Computed values

UCuAs₂ in P4/nmm
functional: PET-OMat-S (machine-learned potential)
formation energy: -0.5 eV per atom

SnSeO5 in C2/c
functional: HSE
formation energy: -1.0 eV per atom

Sc₄Cu₃AgO₈ in R3̄m
functional: MACE-MPA-0 (machine-learned potential)
formation energy: -2.5 eV per atom

filled beta-Mn-type Mo₃Ni₂N
functional: DFT-LDA
remark: doubtful: it includes the strain energy of another functional's geometry
formation energy: -0.4 eV per atom